Calculations on an isolated neutral Si–Zr atom pair (lowest electronic state found, relative to the separated-atom limit) with scalar-relativistic CCSD(T) (remark: not checked against measurements) yield an interaction energy at a separation of 0.25 Å of 6370.8 eV, an interaction energy at a separation of 0.3 Å of 4151.0 eV, an interaction energy at a separation of 0.35 Å of 2858.7 eV, an interaction energy at a separation of 0.4 Å of 2060.7 eV, an interaction energy at a separation of 0.45 Å of 1516.9 eV and an interaction energy at a separation of 0.5 Å of 1111.5 eV.

Calculations on an isolated neutral Sr–Ta atom pair (lowest electronic state found, relative to the separated-atom limit) with scalar-relativistic ωB97M-V (remark: not checked against measurements) yield an interaction energy at a separation of 0.35 Å of 9395.6 eV, an interaction energy at a separation of 0.4 Å of 6440.1 eV, an interaction energy at a separation of 0.45 Å of 4542.3 eV, an interaction energy at a separation of 0.5 Å of 3238.0 eV, an interaction energy at a separation of 0.6 Å of 1693.6 eV and an interaction energy at a separation of 0.7 Å of 959.1 eV.

Calculations on an isolated neutral Cr–Zr atom pair (lowest electronic state found, relative to the separated-atom limit) with scalar-relativistic r²SCAN (remark: not checked against measurements) yield an interaction energy at a separation of 0.6 Å of 902.7 eV, an interaction energy at a separation of 0.7 Å of 525.6 eV and an interaction energy at a separation of 0.8 Å of 298.7 eV.

With scalar-relativistic MP2, we obtain for an isolated neutral Nb–Re atom pair (lowest electronic state found, relative to the separated-atom limit) (remark: not checked against measurements; lacks spin-orbit coupling, which matters here; far from CCSD(T), as second order isn't enough) an interaction energy at a separation of 1.6 Å of -2.622 eV and an interaction energy at a separation of 1.8 Å of -10.33 eV.

Calculations on an isolated pair of neutral Mg and Re atoms (lowest electronic state found, relative to the separate atoms) with scalar-relativistic LDA (remark: not checked against measurements; lacks spin-orbit coupling, which matters here) yield an interaction energy at a separation of 2.6 Å of -0.489 eV.

Calculations on an isolated neutral As–Tl atom pair (lowest electronic state found, relative to the separated-atom limit) with scalar-relativistic ωB97M-V (remark: not checked against measurements; lacks spin-orbit coupling, which matters here) yield an interaction energy at a separation of 1.1 Å of 139.6 eV, an interaction energy at a separation of 1.2 Å of 88.21 eV, an interaction energy at a separation of 1.3 Å of 56.27 eV, an interaction energy at a separation of 1.4 Å of 36.00 eV, an interaction energy at a separation of 1.5 Å of 22.93 eV and an interaction energy at a separation of 1.6 Å of 14.41 eV.

With scalar-relativistic MP2, we obtain for an isolated neutral Mg–Ar atom pair (lowest electronic state found, relative to the separated-atom limit) (remark: not checked against measurements) an interaction energy at a separation of 1.5 Å of 11.02 eV, an interaction energy at a separation of 1.6 Å of 7.658 eV, an interaction energy at a separation of 1.8 Å of 3.891 eV, an interaction energy at a separation of 2 Å of 2.152 eV, an interaction energy at a separation of 2.2 Å of 1.290 eV and an interaction energy at a separation of 2.4 Å of 0.813 eV.

Calculations on an isolated neutral Lu–Bi atom pair (lowest electronic state found, relative to the separated-atom limit) with scalar-relativistic CCSD(T) (remark: not checked against measurements) yield an interaction energy at a separation of 1.1 Å of 220.7 eV.